Calculated properties

Formula; Case; Functional; Remark; Result
amorphous Ga-Zn oxide (Ga:Zn = 5:1); "O atom (of a hydroxyl; neighbours Ga at 1.84 Å (which has 4 O), Zn at 2.08 Å (4 O); H at 0.981 Å; 0.98 Å from the defect) at interstitial H (charge +1; as a hydroxyl; nearest metals Ga at 2.4 Å, Zn at 2.5 Å, Ga at 3.0 Å, Ga at 3.1 Å and Ga at 3.2 Å)"; LAK on r²SCAN geometries; "such values missed their lab check; a learned potential made the glass"; "¹⁷O quadrupolar coupling constant C_Q -6.09 MHz; quadrupolar asymmetry 0.60"
Ga₂O₃ with an amorphous structure; "O atom (bonded to 3 Ga; 2.64 Å from the defect) at an O vacancy holding one H (charge +1; as H on metal; the missing O was bonded to 3 Ga; nearest metals Ga at 1.6 Å, Ga at 2.8 Å, Ga at 3.0 Å, Ga at 3.1 Å and Ga at 3.3 Å)"; HSE06 on r²SCAN geometries; "such values missed their lab check; a learned potential made the glass"; ¹⁷O quadrupolar coupling constant C_Q 5.05 MHz
amorphous multicomponent oxide with In, Ga and Zn cations in a mole ratio of 3:2:1; "O atom (of a hydroxyl; neighbours Zn at 2.08 Å (which has 4 O), In at 2.15 Å (6 O), In at 2.32 Å (6 O); H at 0.999 Å; 1.0 Å from the defect) at interstitial H (charge +1; as a hydroxyl; nearest metals In at 2.5 Å, Zn at 2.5 Å, Zn at 2.8 Å, In at 2.9 Å and In at 3.0 Å)"; HSE06 on r²SCAN geometries; "such values missed their lab check; a learned potential made the glass; the sign means little, as η is near 1"; "¹⁷O quadrupolar coupling constant C_Q 4.62 MHz; quadrupolar asymmetry 0.93"
non-crystalline Ga-Zn oxide of metal composition Ga:Zn = 1:2; "O atom (bonded to 1 Ga and 2 Zn; 2.86 Å from the defect) at an O vacancy (charge 0; the missing O was bonded to 1 Ga and 3 Zn; nearest metals Ga at 1.4 Å, Zn at 1.6 Å, Zn at 2.2 Å, Zn at 2.3 Å and Zn at 3.2 Å)"; HSE06 on r²SCAN geometries; "such values missed their lab check; a learned potential made the glass"; ¹⁷O quadrupolar coupling constant C_Q 3.33 MHz